First-principles data

When (100) cleavage through a layer of interstitial H in Cu (copper) [Fm-3m, no. 225] (3.92 H per nm² or 1 per 4 primitive cells of the plane, neutral cell, cut between atomic planes 1.79 Å apart, with H in the crystal before cleaving) is calculated with r2SCAN meta-GGA, the Bader charge on H is -0.27 e, the minimum H-Cu distance is 1.818 Å and the expansion perpendicular to the sheet is 0.10 Å.